Calculated properties

We ran PET-OMat-S (machine-learned potential) on neutral H at an interstitial site (H_i) in tetragonal Sr3Ir4Sn4 (I-42m, #121) (vs. pure elements, 33 atoms/cell) and found that its E_form is 0.04 eV.
We ran GGA-PBEsol on tetragonal TiRu2Pt2Al3 (110) (P4mm, #99) (film thickness 10.9 Å) and found that its surface energy σ is 1.91 J/m².
When the (11-20) surface of FeCo3Ni4 (R3m) (3.7 Å film) is calculated with r²SCAN, the surface energy σ is 2.44 J/m².
We ran vdW-DF3-opt2 on tetragonal Y4AgZn (101) (P4/mmm, #123) (film thickness 10.2 Å) (remark: doubtful: it includes the strain energy of another functional's geometry) and found that its surface energy σ is 1.34 J/m².
When the (11-20) surface of BaHfP2 (R-3m) (7.8 Å film) is calculated with HSE (remark: doubtful: it includes the strain energy of another functional's geometry), the surface energy σ is 0.77 J/m².
When rhombohedral Sc3HfPd4 (11-20) (R-3m, #166) (film thickness 6.9 Å) is calculated with r²SCAN, the surface energy σ is 1.33 J/m².
When a neutral Ge vacancy in TlGeI3 (Pnma) (40-atom cell, from the pure elements) is calculated with DFT-LDA, the E_form is 1.84 eV.
We ran PET-OMAD-S (machine-learned potential) on a substitutional Cd impurity at the Ga site (CdGa) (site 5 of 6) in triclinic Ga6AlSb7 (P1, #1) (1 out of 12) and found that its energy of substitution is 0.60 eV.
We ran GGA-PBEsol on a neutral Lu vacancy (VLu) (8-fold site) in hexagonal Lu5Rh3 (P63/mcm, #193) (32-atom simulation cell, Rh-rich chemical potentials) and found that its E_form is 0.61 eV.
We ran rVV10 on a two-dimensional structure of orthorhombic InSbTe3 (Pnma, #62) (1 layer thick) and found that its electron effective mass is 0.91 m0.
We ran r²SCAN+D3(BJ)-ATM+SOC on a neutral Cu vacancy (VCu) (site 1 of 7) in orthorhombic Cu14ZnGe (Amm2, #38) (vs. pure elements, 48 atoms/cell) (remark: doubtful: it includes the strain energy of another functional's geometry) and found that its E_form is 1.37 eV.
When Hg substituting for Ga in Y2Zn4GaAl3 (P-4m2) (1 in 4) is calculated with GGA-PBEsol, the energy of substitution is 0.32 eV.
We ran MACE-MPA-0 (machine-learned potential) on a neutral Ni vacancy (VNi) in trigonal Co2Ni3Cu (P-3m1, #164) (vs. pure elements, 36 atoms/cell) and found that its E_form is 1.52 eV.
We ran r²SCAN on the (11-20) surface of TiPd4Al3 (R-3m) (10.9 Å film) and found that its average nearest-neighbor distance is 2.597 Å, its distance between the top and bottom atomic planes of the slab is 8.890 Å and its min. internuclear distance is 2.541 Å.
We ran GGA-PBEsol on the (10-10) surface of Ga3Bi (P63/mmc) (17.1 Å film) and found that its average nearest-neighbor distance is 2.875 Å, its distance between the top and bottom atomic planes of the slab is 14.88 Å and its min. internuclear distance is 2.809 Å.
We ran MS-PBEl on MoReSe4 (Pmmn) (remark: doubtful: it includes the strain energy of another functional's geometry) and found that its enthalpy of formation is -0.32 eV atom⁻¹.
When a neutral Pd vacancy (VPd) in tetragonal ScPd2Ni (P4/mmm, #123) (calculated in a cell of 32 atoms) is calculated with GGA-PBEsol, the N(E) within ~0.4 eV of E_F is 0.888 states/eV per atom, the spin polarization near the Fermi level is -6.38 %, the cell spin magnetic moment is 0.732 μB and the maximum local spin moment is 0.102 μB.
When rhombohedral LaIrAl2 (11-20) (R3m, #160) (film thickness 4.4 Å) is calculated with vdW-DF, the N(E) within ~0.2 eV of E_F is 0.782 states/eV per atom.
We ran GGA-PBEsol on tetragonal TaWSi4 (110) (P4/mmm, #123) (film thickness 4.6 Å) and found that its calculated E_g is 0.00 eV.
When trigonal CsRbZn2P2 (P-3m1, #164) is calculated with DFT-LDA (remark: doubtful), the electron effective mass is 0.11 m0.
When a substitutional Li impurity at the In site (LiIn) in wurtzite indium monophosphide (1 out of 18) is calculated with vdW-DF2 (remark: doubtful: it includes the strain energy of another functional's geometry), the energy of substitution is 0.63 eV.
When a neutral La vacancy (VLa) in tetragonal LaAl3Si (I4mm, #107) (calculated in a cell of 25 atoms) is calculated with HSE, the N(E) within ~0.4 eV of E_F is 0.353 states/eV per atom.
When the (001) surface of LaCoO3 (Pnma) (10.8 Å film) is calculated with r²SCAN+rVV10 (remark: doubtful: it includes the strain energy of another functional's geometry), the surface energy σ is 1.66 J/m².
We ran rev-vdW-DF2 on tetragonal Ga2SbS4 (100) (I4/m, #87) (film thickness 3.6 Å) and found that its calculated E_g is 0.00 eV.